Computed values

| Compound | Symmetry | Functional | Bulk modulus B0 [GPa] | observed |
|---|---|---|---|---|
| ordered Cd₀.₂Zn₀.₈S₀.₈Se₀.₂ | R3m | PET-MAD-S 1.6 (machine-learned potential) | 68 | - |
| Cd₈ZnHg₃S₂Se₁₀ | P1 | Stillinger-Weber (force field) | 56 | - |
| Ga3AlP3Sb | Pmm2 | PBEsol | 75 | - |
| YMn₂GeC | Cmcm | PBEsol | 157 | - |
| Sc₄Al₃Cu | Im-3m | PBE | 79 | - |
| face-centered cubic titanium | - | PET-OMat-S (machine-learned potential) | 86 | Ti (P63/mmc): bulk modulus 110 GPa (polycrystal, 99.0% Ti, annealed bar) |
| ordered In₀.₅Al₀.₂₅Ga₀.₂₅Sb | I-4 | PBE+D3(BJ) | 47 | - |
| cubic gallium mononitride | - | PBE | 171 | GaN (hexagonal, P63mc): bulk modulus 188 GPa |